DFT results

Calculations on CuRuAlCo in I4/mmm with r²SCAN+rVV10 yield a DOS near EF (about ±0.4 eV) of 0.610 states/eV per atom, a spin polarisation near the Fermi level of -21.51 % and a maximum spin magnetic moment on a single atom of 1.773 μB.

With HSE06, we obtain for SiPt in Pm-3m a DOS near EF (about ±0.4 eV) of 0.292 states/eV per atom.

With rMS-RPBEl, we obtain for PdNbHf in P4/nmm a DOS near EF (about ±0.4 eV) of 0.761 states/eV per atom.

Calculations on InSb in Cmcm ((010) plane strained biaxially by +3.6%) with LDA (VWN) yield a DOS near EF (about ±0.4 eV) of 0.459 states/eV per atom.

Calculations on Sn7Pd5 in I4mm (uniaxial strain ε = -1.5% along [100]) with HSE06 yield a DOS near EF (about ±0.4 eV) of 0.295 states/eV per atom, an E_strain of 1.439 meV atom⁻¹ and a uniaxial stress (tension positive) of -1.489 GPa.

Calculations on Ga3AlMn4La2C2 in I4mm with r2SCAN yield a DOS near EF (about ±0.4 eV) of 0.423 states/eV per atom, a spin polarisation near the Fermi level of 28.25 %, a highest phonon frequency at q = 0 for the cell used in the calculation of 499.8 1/cm and a maximum spin magnetic moment on a single atom of 2.938 μB.

With PBEsol+SOC, we obtain for Sn4CoFe in I422 a DOS near EF (about ±0.4 eV) of 0.778 states/eV per atom, a maximum spin magnetic moment on a single atom of 1.851 μB and a highest atom-resolved orbital moment mL in absolute value of 0.079 μB.

With PBEsol, we obtain for Sn2Si2Ge3C in Cmm2 a DOS near EF (about ±0.4 eV) of 0.210 states/eV per atom, a Hill shear modulus of 35.13 GPa, a Young's modulus E in the Hill approximation of 91.60 GPa, a highest phonon frequency at q = 0 for the cell used in the calculation of 565.6 1/cm, a Poisson's ratio (Voigt–Reuss–Hill average) of 0.304 and a Vickers hardness (empirical model) of 5.305 GPa.

Calculations on Ruddlesden-Popper Fe2Sr3O6 in I4/mmm with WC (remark: not the ground state) yield a DOS near EF (about ±0.4 eV) of 0.372 states/eV per atom, a spin polarisation near the Fermi level of -70.07 % and a maximum spin magnetic moment on a single atom of 3.538 μB.

With PBEsol+U, we obtain for NbSrO2 in R-3m a DOS near EF (about ±0.4 eV) of 0.446 states/eV per atom.

With r²SCAN+D3(BJ)-ATM, we obtain for Au4SrCa in C2/m a DOS near EF (about ±0.4 eV) of 0.317 states/eV per atom.

Calculations on Co6TiHfSc4 in I4/mmm with r²SCAN+rVV10 (remark: doubtful) yield a DOS near EF (about ±0.4 eV) of 0.385 states/eV per atom, a spin polarisation near the Fermi level of 41.38 % and a maximum spin magnetic moment on a single atom of 1.180 μB.

With r2SCAN, we obtain for Zn2BeGe3As6 in C2 a DOS near EF (about ±0.4 eV) of 0.044 states/eV per atom.

Calculations on GaZnPdRh in Cmm2 with r2SCAN yield a DOS near EF (about ±0.4 eV) of 0.325 states/eV per atom.

Calculations on NiLaGe3 in I4mm with PBEsol (remark: doubtful) yield a DOS near EF (about ±0.4 eV) of 0.281 states/eV per atom.

Calculations on Sn7Si5C2 in R3m with r2SCAN yield a DOS near EF (about ±0.4 eV) of 0.271 states/eV per atom.

Calculations on Co2NiGa3 in P4/mmm with r²SCAN+rVV10 yield a DOS near EF (about ±0.4 eV) of 0.479 states/eV per atom.

With optB88-vdW, we obtain for Mo3TiS4Te4 in P3m1 (uniaxial strain ε = +1% along [11-20]) a DOS near EF (about ±0.4 eV) of 0.373 states/eV per atom.

Calculations on WScMg2O6 in C2/m with r²SCAN+D3(BJ)-ATM yield a DOS near EF (about ±0.4 eV) of 0.399 states/eV per atom.

Calculations on Zr2VS6 in P-31m with PBEsol+SOC yield a DOS near EF (about ±0.4 eV) of 0.444 states/eV per atom, a maximum spin magnetic moment on a single atom of 1.019 μB and a highest atom-resolved orbital moment mL in absolute value of 0.028 μB.

With HSEsol, we obtain for MgTi2 in C2/m (remark: doubtful: the average over energy may be far from the value at the Fermi level itself, and can even change the other way) a DOS near EF (about ±0.4 eV) of 0.442 states/eV per atom.

With HSE12s, we obtain for Ga2In2N3As in Pm a DOS near EF (about ±0.4 eV) of 0.074 states/eV per atom.

Calculations on NbHfSi2O7 in C2 with PBEsol yield a DOS near EF (about ±0.4 eV) of 0.308 states/eV per atom.

With PBEsol, we obtain for NiPdAs in P-62m a DOS near EF (about ±0.4 eV) of 0.563 states/eV per atom and a highest phonon frequency at q = 0 for the cell used in the calculation of 252.3 1/cm.